Simulation summary

compound	system	functional	remark	workfunction [eV]
ordered W₀.₂₅Mo₀.₇₅O₃	two-dimensional crystal, uniaxially strained in-plane by +1%, normal to a shortest lattice vector	rev-vdW-DF2	doubtful	8.20
HfTi₂Se₆	two-dimensional crystal, uniaxially strained in-plane by -1.2%, normal to a shortest lattice vector	TPSS	-	5.24
SnSeTe	two-dimensional crystal, same cell size and shape as ZrSeTe	DFT-PBEsol	doubtful	5.05
TaWSe4	sheet, +2% uniaxial strain in its plane, at right angles to a shortest lattice vector	rSCAN	-	5.53
TiSnS₄	two-dimensional crystal	DFT-PBE	doubtful	6.29
CuZn₂I₆	two-dimensional crystal, same cell size and shape as CuNi₂I₆	DFT-PBE	-	5.58
ZnIn₂S₄	two-dimensional crystal, +1.5% uniaxial strain along the shortest lattice vector	DFT (LDA)	doubtful	6.70
ZrPtS2Te2	sheet	DFT-PBE	doubtful	4.38
SnIn₂Te₄	two-dimensional crystal	DFT (r2SCAN)	-	5.10
MoReS4	sheet, +0.75% biaxial strain in its plane	DFT-PBEsol	-	4.52
V2S2SeTe	sheet	DFT (LDA)	doubtful	5.14
MoS2	sheet	DFT-PBEsol	-	5.73
ReSSe	two-dimensional crystal, same cell size and shape as WSSe	DFT-PBEsol	-	4.27
ordered NbSeS₀.₅Te₀.₅	two-dimensional crystal	PW91	doubtful	5.33
VZrSe₄	two-dimensional crystal	hybrid DFT (HSE06)	doubtful: this k-mesh is coarse for a metal	6.16
ordered NbS₀.₅Se₁.₅	two-dimensional crystal	DFT-PBE	doubtful	5.72
NiO	two-dimensional crystal	hybrid DFT (HSE06)	doubtful: this k-mesh is coarse for a metal	4.91
PtTe	two-dimensional crystal	rev-vdW-DF2	-	4.70
C	two-dimensional crystal, in-plane ε_xx = ε_yy = +0.8%	DFT (r2SCAN)	doubtful	4.35
ReSeTe	two-dimensional crystal	DFT-PBE	-	3.67
ZrTaSe₄	two-dimensional crystal, in-plane ε_xx = ε_yy = +0.8%	DFT-PBE	-	4.93
SbNbSe₄	two-dimensional crystal	RPBE	-	5.21
MnHfPTe2	sheet	DFT-PBE	-	4.83
NbWTe₄	two-dimensional crystal	DFT (r2SCAN)	-	5.05
TaWS₂Se₂	two-dimensional crystal, uniaxially strained in-plane by +1.6%, normal to a shortest lattice vector	DFT (r2SCAN)	doubtful	5.73
CuTe	two-dimensional crystal, in-plane ε_xx = ε_yy = +1.5%	PBE+D3	-	4.47
H2FeO2	sheet, +1% biaxial strain in its plane	DFT (LDA)	-	1.42
SnReS₄	two-dimensional crystal	rSCAN	-	5.72
TiSiTe	two-dimensional crystal	DFT (r2SCAN)	-	4.88
AuGaSSe	sheet, on the lattice of InGaSSe	HSEsol	doubtful: this k-mesh is coarse for a metal	5.55
TaSe₂	two-dimensional crystal	optB86b-vdW	-	4.81
ordered MoSe₀.₅Te₁.₅	two-dimensional crystal, in-plane ε_xx = ε_yy = +3%	PBE+D3(BJ)	doubtful	4.55